* monoclinic SnAuBaTe3 (P21/m): r2SCAN+rVV10 Sn 5p orbital occupancy per atom 2.0, Te 5s orbital occupancy per atom 1.8, barycentre of the filled part of the Te 5s band referenced to the Fermi energy -11.00 eV, Te 5p orbital occupancy per atom 4.7, barycentre of the filled part of the Te 5p band referenced to the Fermi energy -2.32 eV
* Pd5CuZn6 (Cmmm): r²SCAN C11 209 GPa, C12 125 GPa, C13 138 GPa, C22 208 GPa, C23 137 GPa, C33 177 GPa
* cubic Co4YbP12 (Im-3): r²SCAN Yb 5d orbital occupancy per atom 2.2, Yb 4f orbital occupancy per atom 13.8, barycentre of the filled part of the Yb 4f band referenced to the Fermi energy -0.84 eV, Co 3d orbital occupancy per atom 7.9, barycentre of the filled part of the Co 3d band referenced to the Fermi energy -3.22 eV, P 3p orbital occupancy per atom 3.4
* tetragonal EuSrH2I2 (P4mm): r2SCAN+rVV10 mean Bader charge on strontium atoms 1.51 e, mean Bader charge on europium atoms 1.45 e, mean Bader charge on hydrogen atoms -0.73 e, mean Bader charge on iodine atoms -0.75 e
* monoclinic aluminum thiophosphate (P21/c): r2SCAN+rVV10 C46 -5.9 GPa
* Zr2ON2 (C2): r²SCAN average QTAIM atomic volume of Zr 10.9 Å3, average QTAIM atomic volume of O 13.4 Å3, average QTAIM atomic volume of N 14.6 Å3
* V4InGaC2 (P-6m2): r²SCAN C11 337 GPa, C12 81.6 GPa, C13 112 GPa, C33 308 GPa, C44 130 GPa
* rhombohedral Er6CsCI12 (R-3): r2SCAN+rVV10 closest Er–C contact distance 2.48 angstrom, closest Er–I contact distance 2.97 angstrom, closest Cs–I contact distance 4.10 angstrom
* orthorhombic ordered Mg0.75Cd0.25O (Cmmm): HSE calculated minimum direct band gap 4.24 eV, calculated energy gap including spin-orbit interaction 4.00 eV
* orthorhombic Ga5Ir6Fe (Immm): r²SCAN volume per atom 14 Å3/atom
* BaCu6Al12 (R-3m): r²SCAN interband contribution to ε2 at 0.5 eV 70, interband contribution to ε2 at 0.75 eV 69, interband contribution to ε2 at 1 eV 67, interband contribution to ε2 at 1.25 eV 52, interband contribution to ε2 at 1.5 eV 45, interband contribution to ε2 at 2 eV 33
* monoclinic HoPr2Cs3Se6 (C2/m): r2SCAN+rVV10 electron effective mass 0.49 m_0